Ba2 Cu1 O4 Pd1 Se2 Sr2 in I-4m2 was studied in HSE06 hybrid DFT (remark: doubtful: the cell and its end members may not have kept one structure), where its BaSrCuO2Se–BaSrPdO2Se mixing energy (I4/mmm endmembers as reference) equals 9.265 meV atom⁻¹.